First-principles data

| Crystal | Symmetry | Method | Reflectance (450 nm) [%] | Reflectance (550 nm) [%] | Reflectance (633 nm) [%] | Reflectance (650 nm) [%] |
|---|---|---|---|---|---|---|
| Co₂ErB₂ | I4/mmm, no. 139 | r2SCAN meta-GGA | 41 | 47 | 51 | 51 |
| CuNbSi | Pnma, no. 62 | r2SCAN meta-GGA | 49 | 50 | 49 | 49 |
| AlY₄TeSe₂ | P2/m, no. 10 | r2SCAN+rVV10 | 31 | 36 | 41 | 42 |
| InZn₂Rh₅La₂ | P4/mbm, no. 127 | r2SCAN meta-GGA | 43 | 51 | 53 | 54 |
| Sn₂In₂CaBa | P3̄m1, no. 164 | r2SCAN meta-GGA | 46 | 42 | 41 | 40 |
| Sn₂Rh₄YLa | P6̄m2, no. 187 | r2SCAN meta-GGA | 49 | 56 | 57 | 58 |
| Zn₂HfCa | P4/mmm, no. 123 | r2SCAN meta-GGA | 52 | 54 | 53 | 54 |
| TbMo6Se8 | R-3 | r2SCAN meta-GGA | 43 | 44 | 44 | 44 |
| MoHfGe | Pnma, no. 62 | r2SCAN meta-GGA | 50 | 52 | 51 | 51 |
| Ru₂NiCeB₂ | Cmmm, no. 65 | r2SCAN meta-GGA | 55 | 54 | 56 | 57 |
| Mg2Ir2Zn | P4/mbm | r2SCAN meta-GGA | 50 | 60 | 59 | 57 |
| Ca2MgAg3 | P63/mmc | r2SCAN meta-GGA | 76 | 81 | 84 | 85 |
| Ga₂Zn₃Rh₂ | C2/m, no. 12 | r2SCAN meta-GGA | 48 | 46 | 45 | 45 |
| NbSb | P2₁3, no. 198 | r2SCAN meta-GGA | 44 | 49 | 50 | 50 |
| Ca₄Sb₂N | I4/mmm, no. 139 | r2SCAN+rVV10 | 25 | 17 | 10 | 9 |
| Au₆YLa₅ | Immm, no. 71 | r2SCAN meta-GGA | 47 | 68 | 58 | 57 |
| AuPtYCa | Amm2, no. 38 | r2SCAN meta-GGA | 46 | 44 | 44 | 48 |
| Sr6In5Sn | Cmmm | r2SCAN meta-GGA | 59 | 51 | 64 | 65 |
| La3Ag2Zn2Si4 | Immm | r2SCAN meta-GGA | 48 | 45 | 46 | 46 |
| CoNi4Al5 | P4/mmm | r2SCAN meta-GGA | 44 | 35 | 39 | 42 |
| Ti2Mn2RuIrSi2 | P-4m2 | r2SCAN meta-GGA | 56 | 56 | 54 | 54 |
| Sr2Au2Ga | C2/c | r2SCAN meta-GGA | 58 | 62 | 67 | 67 |
| AlGa₂Sc₆ | P6̄2m, no. 189 | r2SCAN meta-GGA | 45 | 52 | 56 | 56 |
| Al₄Zn₃Ba₂Ge | P4̄m2, no. 115 | r2SCAN meta-GGA | 57 | 54 | 57 | 57 |
| TaGe2 | I4/mmm | r2SCAN meta-GGA | 57 | 53 | 53 | 54 |
| Y8PdGe3Te4 | R-3m | r2SCAN+rVV10 | 35 | 36 | 39 | 39 |
| Sn₂Ni₃Mg₂ | R3m, no. 160 | r2SCAN meta-GGA | 37 | 37 | 49 | 51 |
| Au₂AgSc₂ | P4/mbm, no. 127 | r2SCAN meta-GGA | 48 | 50 | 55 | 57 |
| CuIr₄Ca₂Ge₃ | P4̄m2, no. 115 | r2SCAN meta-GGA | 47 | 58 | 57 | 57 |
| GaMgCe | P6̄2m, no. 189 | r2SCAN meta-GGA | 56 | 61 | 62 | 62 |
| Rh₄MgSr₂Sb₃ | P4̄m2, no. 115 | r2SCAN meta-GGA | 47 | 55 | 52 | 52 |
| Cu₂MgYGe₂ | P3̄m1, no. 164 | r2SCAN meta-GGA | 44 | 43 | 46 | 45 |